| Compound | Space group | Functional | m_e* [m_0] |
|---|---|---|---|
| RbLiAg2Te2 | P-3m1, #164 | r2SCAN meta-GGA | 0.14 |